Computed values

crystal, space group, system, functional, remark, result
Cu7Pd3, "C2/m, #12", +2.4% uniaxial strain parallel to [001], DFT-LDA, -, density of states within about 0.2 eV of the Fermi energy 0.324 states/eV per atom
NiAs-type SnIr, -, -1.5% isotropic strain within the (11-20) plane, HSE06 hybrid DFT, -, density of states within about 0.2 eV of the Fermi energy 0.286 states/eV per atom; mean Fermi velocity ⟨vF⟩ 10.32 10⁵ m/s; elastic strain energy 6.179 meV atom⁻¹; mean biaxial stress (tension positive) -3.287 GPa
ordered In0.8Ga0.2Sb, "R-3m, #166", under an applied pressure of 1 GPa, r2SCAN meta-GGA, -, density of states within about 0.2 eV of the Fermi energy 0.557 states/eV per atom
VMo3WC5, "Amm2, #38", -, MS-PBEl, -, density of states within about 0.2 eV of the Fermi energy 0.383 states/eV per atom
Ir2Mo5Ti, "P-4m2, #115", "uniaxially strained by +4.5% along [100], zero transverse strain", r2SCAN meta-GGA, -, density of states within about 0.2 eV of the Fermi energy 0.991 states/eV per atom; elastic strain energy 43.97 meV atom⁻¹; uniaxial stress (tension positive) 19.52 GPa
SbSe, "Imm2, #44", -4.5% isotropic strain within the (010) plane, HSE06+D3(BJ), "doubtful: the k-mesh, or the interpolation on it, may be too coarse", density of states within about 0.2 eV of the Fermi energy 0.045 states/eV per atom
Co8Ir, "I4/mmm, #139", -, DFT (PBEsol), -, density of states within about 0.2 eV of the Fermi energy 1.302 states/eV per atom; spin polarization near EF -46.29 %; maximum site-projected spin moment 1.608 Bohr magnetons; magnetocrystalline anisotropy energy density (positive for an easy axis) 1.542 MJ/m³; mL (most magnetic element) 0.073 Bohr magnetons
Ga2Cr2Er, "I4/mmm, #139", -, DFT (PBEsol), -, density of states within about 0.2 eV of the Fermi energy 1.954 states/eV per atom; spin polarization near EF -66.97 %; maximum site-projected spin moment 2.554 Bohr magnetons